4H-silicon carbide, Si-site Pt (PtSi), at the h site of Si, total magnetic moment 2 μ_B for q = 0 and 3 μ_B for q = -1 by r2SCAN meta-GGA (remark: the spin is unsure; from an extrapolated curve; such barriers missed their lab check, and real ones can be far lower) → classical capture barrier from the configuration-coordinate curves (hole capture at charge -1) 1.54 eV
gas-phase dissociative electron attachment e⁻ + MoCl4(PMe3) → MoCl3(PMe3) + Cl⁻ by B2GP-PLYP-D3(BJ)//ωB97X-D3(BJ) (remark: not checked against measurements; a ground state's spin is unsure) → thermochemical threshold energy at 0 K -0.04 eV